Calculated properties

Crystal	Symmetry	System	Functional	Remark	Result
SiHSiH adsorbed on Rh(100)	-	-	r²SCAN+rVV10//rev-vdW-DF2	the same calculation in rev-vdW-DF2 missed its lab check; an adsorbate has partly split	formation energy (against SiH4(g) and H2(g)) -5.55 eV
amorphous In-Ga-Zn-O (In:Ga:Zn = 2:1:3)	-	O atom (bonded to 2 In and 1 Ga; 3.04 Å from the defect) at an O vacancy (charge +2; the missing O was bonded to 3 In and 1 Ga; nearest metals In at 2.2 Å, In at 2.3 Å, In at 2.5 Å, Ga at 2.6 Å and Ga at 3.1 Å)	LAK on r²SCAN geometries	such values missed their lab check; a learned potential made the glass	quadrupole coupling C_Q of ¹⁷O 4.74 MHz
HfSe2	P-3m1, #164	decohesion between adjacent (0001) planes, 1T, fracture plane between atomic planes 3.10 Å apart, Se termination on both cleaved faces	r²SCAN+rVV10	-	rigid separation energy (at a rigid opening of 1.05 Å) 0.124 J/m²; rigid separation energy (at a rigid opening of 1.4 Å) 0.164 J/m²; rigid separation energy (at a rigid opening of 1.9 Å) 0.206 J/m²; rigid separation energy (at a rigid opening of 2.6 Å) 0.243 J/m²; rigid separation energy (at a rigid opening of 3.6 Å) 0.271 J/m²; rigid separation energy (rigidly separated, far apart) 0.308 J/m²
interstitial H in amorphous In-Si-Zn oxide (In:Si:Zn = 3:1:2)	-	charge -1, with H bonded to Zn at 1.56 Å, In at 1.89 Å, and 2.45 Å from the nearest O	DFT-r2SCAN	a learned potential made the glass; this method's wavenumbers just missed their lab check	highest harmonic wavenumber of H 1938 cm-1; Bader charge of H -0.41 e
CH3CH(CH2)CH3-precovered (3.6 nm⁻²), Al-terminated Al3Ti(110) with adsorbed TiCl4	-	periodic surface cell of 1.4 square nanometres	rev-vdW-DF2	-	net Bader charge on the adsorbate -0.22 e; work function change on adsorption 0.45 eV; highest harmonic wavenumber of the adsorbate 474 cm-1
the reaction 1/2 [Cu(iPr-amd)]2(g) + 1/2 AlH3(N(CH3)3)(g) → Cu(s) + 1/2 AlH2(iPr-amd)(g) + 1/2 HiPr-amd(g) + 1/2 N(CH3)3(g)	-	HiPr-amd: N,N'-diisopropylacetamidine, iPr-amd: N,N'-diisopropylacetamidinate	ωB97M(2) with measured sublimation enthalpies	the same calculation in ωB97M-V missed its lab check	reaction enthalpy at 298 K -0.46 eV
pristine Ru(0001)	-	band of the bend of CH bonded to two C and two Ru (mixed with the bend of CH bonded to two C and Ru; C-C stretch of CH bonded to two C and Ru; the 2nd highest in wavenumber of 3 such; one mode per cell) at the reacting site after the step RuCp2 → C10H9Ru* + H* (RuCp2 dissociates at a C-H bond of a ring), slab model with a cell area of 1.0 nm²	r²SCAN+rVV10	the product may have lower forms	share of the named motion in the band 34 %
silicon vacancy close to the Si(001)/HfO2 interface	-	3.0 Å into the Si from interface 2, the lower (001) face of Si against HfO2, at a site bonded to 4 Si	DFT-HSE06	one site in one model; this method missed its lab check	isotropic Si-29 hyperfine coupling of the atom with the most spin (charge state -1) -179.8 MHz
amorphous In-Ga-Zn-O (In:Ga:Zn = 1:3:6)	-	Zn atom (neighbours O at 1.86, 1.95 and 2.05 Å; H at 1.67 Å; nearest metal Zn at 2.72 Å; 1.67 Å from the defect) at interstitial H (charge -1; as H on metal; nearest metals Zn at 1.7 Å, Ga at 1.9 Å, Zn at 2.1 Å, Ga at 2.4 Å and Zn at 2.9 Å)	DFT-r2SCAN	such values missed their lab check; a learned potential made the glass; usually not the lowest form at this charge	quadrupole coupling C_Q of ⁶⁷Zn -24.5 MHz; field-gradient asymmetry η 0.27
a single N adatom on Ir(100)	-	-	DFT-PBEsol	the same calculation in r2SCAN+rVV10 missed its lab check on barriers	hopping diffusion barrier in the easiest direction 0.282 eV
V on Ti's site in amorphous Ti35Al15N50	-	mean over sites	DFT-r2SCAN	not checked against measurements; a learned potential made the glass; only 2 sites gave a value; sites were chosen for an easy hop of the host's atom	binding energy to a neighbouring Ti vacancy (positive if they attract) -0.10 eV; activation energy of the vacancy hop relative to Ti's own (barrier difference less binding) 0.17 eV
pristine Mo(110)	-	band of the C-H stretch of CH3 bonded to three Mo (one mode per cell) at the reacting site after the step GaMe3 → GaMe2* + Me*, slab model with a cell area of 1.1 nm²	DFT-PBEsol	such values missed their lab check in r2SCAN+rVV10; the product may have lower forms	harmonic wavenumber 2685 cm-1
RP-phase Sr5Ti4O13 with 2 Pb_Sr per 2 f.u.	-	lowest-energy configuration located, stress-free cell, space-group symmetry P-1, ideal RP axes chosen with a ≤ b	DFT (LDA)	not checked against measurements	lattice constant a 3.847 Å; lattice constant b 3.865 Å; lattice constant c 35.698 Å; volume per formula unit 265.30 Å³; mean bond angle at the anions that join octahedra 170.9 degrees; largest deviation of a cell angle from 90° 1.2 degrees
pristine Co(0001) surface	-	reaction Me* + H* → CH4 (ligand's removal by adsorbed hydrogen; following CH4 → Me* + H*), 0.84 nm² simulation cell	rev-vdW-DF2//r²SCAN+rVV10	not checked against measurements	reaction energy (to the separated products) 0.18 eV; reaction energy (to the adsorbed products, before desorption) 0.07 eV; desorption energy of the gaseous product 0.11 eV
zinc-blende ZnTe	-	pair made of H in an interstitial position and Cl replacing Te, energetically preferred configuration in each charge state	DFT-HSE06	the pair may not be bound; not checked against measurements	change in formation energy at a hydrostatic volume change of -1.5% (charge +2, Fermi level at the valence band top) 134 meV; change in formation energy at a hydrostatic volume change of +1.5% (charge +2, Fermi level at the valence band top) -141 meV; change in formation energy at -2% biaxial strain in the (001) plane in the most favourable orientation (charge +2, Fermi level at the valence band top) 258 meV; change in formation energy at +2% biaxial strain in the (001) plane in the most favourable orientation (charge +2, Fermi level at the valence band top) -9 meV; change in formation energy at -1% strain under uniaxial stress along [110] in the most favourable orientation (charge +2, Fermi level at the valence band top) 128 meV; change in formation energy at +1% strain under uniaxial stress along [110] in the most favourable orientation (charge +2, Fermi level at the valence band top) -7 meV
In2O3 (Ia-3) with P on 3.12% of the In sites (9.5×10²⁰ cm⁻³)	-	periodic array of neutral dopants, site beside 6 O, at the undoped r2SCAN lattice, site symmetry 2, no spin-orbit coupling	DFT-r2SCAN	the same calculation in HSE06 missed its lab check	rise of the absorption edge (undoped host with as many electrons in rigid bands) 1.716 eV; optical effective mass (undoped host with as many electrons in rigid bands) 0.463 m_e; unscreened plasma energy (undoped host with as many electrons in rigid bands) 2.38 eV
an extra Sc atom in fluorosilicate glass (SiOF) with 7% F	-	Fermi level at mid-gap	HSE06 on r²SCAN geometries	not checked against measurements; the glass is a bond-switching model	most stable charge state 1 e
WC	P-6m2	WC-type structure, under a constant hydrostatic pressure of 8 GPa, in tension along [0001], other stresses relaxed, stress and strain counted from the hydrostatic state	DFT-r2SCAN	past the first instability in r2SCAN	strain enthalpy (at 15% tensile strain) 528.0 meV/atom; strain enthalpy (at 17.5% tensile strain) 684.6 meV/atom; strain enthalpy (at 20% tensile strain) 850.8 meV/atom; strain enthalpy (at 22.5% tensile strain) 1022.6 meV/atom; strain enthalpy (at 25% tensile strain) 1196.6 meV/atom; strain enthalpy (at 27.5% tensile strain) 1370.8 meV/atom
amorphous indium zinc oxide with an atomic In:Zn ratio of 1:3	-	O atom (bonded to 4 Zn; 3.86 Å from the defect) at an O vacancy holding one H (charge -1; as H on metal; the missing O was bonded to 1 In and 3 Zn; nearest metals Zn at 1.3 Å, In at 2.0 Å, Zn at 2.1 Å, Zn at 2.3 Å and Zn at 3.1 Å)	DFT-r2SCAN	not checked against measurements; a learned potential made the glass; it may ionize in a larger cell; metals trap two of the electrons, and in HSE06 such forms are almost never as stable as charge +1; without the cell's charged background, about 0.2 eV higher per unit of positive charge; with the core hole its sign may differ	initial-state O 1s binding-energy shift (relative to its element's mean in the defect-free film) -0.18 eV; initial-state O 1s binding-energy shift (relative to the same atom without the defect) -0.08 eV
H-terminated Si(111) (apart from the reaction site)	-	band of the antisymmetric deformation of SiH3 bonded to Si (2 modes per cell) at the reacting site after the step Si2H6(g) → Si2H5* + H* (at two neighbouring top atoms (bare Si and bare Si)), slab model with a cell area of 1.2 nm²	r²SCAN+rVV10	not checked against measurements; the product may have lower forms	infrared intensity (per cell, field normal to the surface) 40 km/mol
gas-phase ion-pair formation e⁻ + BCl3(NMe3) → BCl3⁻ + NMe3⁺ + e⁻	-	-	CCSD(T)//ωB97X-D3(BJ)	not checked against measurements	thermochemical threshold energy at 0 K 8.74 eV
additional aluminum atom in the amorphous GeS2 matrix	-	averaged over cells with only the lowest-energy site of each counted	r²SCAN+rVV10 on r²SCAN geometries	not checked against measurements; a learned potential made the glass; the guest binds to a flaw of the glass in some cells; charge or spin leaves the guest in some cells; a charge between them is left out, as it didn't stay on the guest; inside a band	transition level above valence band (+3/+1) -0.59 eV
Hf(NH3)F3* dissociation to Hf(NH3)F2* + F* on the HfN(100) surface exposing both Hf and N	-	-	r²SCAN+rVV10//rev-vdW-DF2	this method puts whole depositions too far uphill	reaction energy (each species adsorbed separately) -0.02 eV
slab model of the monoclinic HfO2 (-111) surface (P21/c, free-standing, 6 cation layers)	-	p(2×1), clean surfaces, 2 substitutional La at Hf sites with 1 O vacancy per 87 Å² cell, dopants in the middle of the film	PBEsol on r²SCAN+rVV10 geometries	not checked against measurements	solution energy (taking up hexagonal La2O3 and giving off monoclinic HfO2) 1.098 eV per La; magnitude of the change on doping in the vacuum-level step 0.36 eV
HF-mediated Ge–Si bond scission in the SiGe model cluster GeH2(SiH3)-SiH3 in water	-	etchant at 1 mol/L, no additional explicit waters, direct adduct-free path	ωB97M-V/SMD//B3LYP-D4	this method missed its lab check; the change with temperature is unreliable; ωB97M-V's barriers for Ge and SiGe are far above those from measured etch rates	Gibbs energy barrier at 80 °C (largest rise from the reactants or any minimum reached first) 201.3 kJ/mol; log10 of the Eyring rate per bond in s⁻¹ (80 °C, 1 mol/L of etchant) -16.9
sapphire (Al2O3)	-	pair made of H in an interstitial position and Hf replacing Al, charge -2, atom: Hf with 1 H at 1.83 Å, 6 O at 2.05 to 2.26 Å and 1 Al at 2.56 Å, part of the defect	PBEsol ΔSCF on r²SCAN geometries	such values missed their lab check, which had only other elements; the frozen core may make Hf's shifts 10 to 20% too large	core-level Hf 4f binding-energy shift (relative to Hf on Al's site at charge +1) -3.93 eV
aqueous-phase oxidation of Si(GeH3)(OH)2-GeH3 (a model cluster for SiGe) with H2O2 at the Si-Ge bond	-	4 more waters included explicitly, 1 mol dm⁻³ etchant, oxidation proceeds stepwise	ωB97M-V/SMD//B3LYP-D4	this method missed its lab check	Gibbs energy of the reactant complex relative to the separated reactants (25 °C) 15.8 kJ/mol; Gibbs energy of the first transition state relative to the separated reactants (Si-O forms and H transfer, 25 °C) 67.5 kJ/mol; Gibbs energy of the intermediate relative to the separated reactants (adduct, 25 °C) 65.1 kJ/mol; Gibbs energy of the second transition state relative to the separated reactants (Ge-O forms, Si-Ge breaks, O-O breaks and 2 H transfers, 25 °C) 84.4 kJ/mol; Gibbs energy of the product complex relative to the separated reactants (25 °C) -456.2 kJ/mol
surface-hydroxylated anatase TiO2(001) (4.7 OH_t/nm²)	-	surface O atom (bonded to H and 2 Ti; 1.1 Å below the adsorbate-free surface's top heavy atom) beside the adsorbed product of the step O-TiCl3* + H2O → O-TiCl2(OH)* + HCl (earlier: TiCl4 binds at O-H and loses Cl as HCl), adsorbate coverage of 0.78 per nm²	r²SCAN+rVV10	the real surface's full reconstruction is left out; the product may have lower forms	bond length O-H 0.97 Å; shortest bond length O-Ti 1.93 Å; longest bond length O-Ti 2.19 Å
amorphous In-Ga-Zn-O (In:Ga:Zn = 2:3:1)	-	O atom (bonded to 1 In and 2 Ga; 3.53 Å from the defect) at interstitial H (charge -1; as H on metal; nearest metals In at 1.8 Å, In at 2.1 Å, Ga at 2.7 Å, Ga at 2.8 Å and In at 3.2 Å)	LAK on r²SCAN geometries	such values missed their lab check; a learned potential made the glass; the structure isn't a minimum in HSE06; usually not the lowest form at this charge; includes a lasting rearrangement of the glass	quadrupole coupling C_Q of ¹⁷O 5.54 MHz
Ti3SiC2	P6_3/mmc, #194	Ir replacing Ti, lowest-energy inequivalent site	optB86b-vdW on r²SCAN geometries	not checked against measurements	solution energy (against bulk Ir and bulk Ti) 2.22 eV
free-standing (110)-cut membrane of rutile-structured TiO2 (P42/mnm) comprising 6 cationic layers	-	p(2×1), clean surfaces, 2 Ga on Ti sites plus 1 O vacancy per 38 Å², dopants one cation layer below the surface	r²SCAN+rVV10	this method missed its lab check	segregation energy from the film's middle (negative if favorable) 0.045 eV per Ga
gaseous CrOCl4	-	name: tetrachlorooxochromium	G0W0@ωB97X-D3(BJ)//ωB97X-D3(BJ)	not checked against measurements; spin-contaminated	binding energy of occupied level 13 (counted from the highest, with levels of like energy grouped) 13.8 eV; binding energy of occupied level 14 (counted from the highest, with levels of like energy grouped) 13.9 eV; binding energy of occupied level 15 (counted from the highest, with levels of like energy grouped) 14.0 eV; binding energy of occupied level 16 (counted from the highest, with levels of like energy grouped) 14.6 eV; binding energy of occupied level 17 (counted from the highest, with levels of like energy grouped) 14.7 eV; binding energy of occupied level 18 (counted from the highest, with levels of like energy grouped) 14.8 eV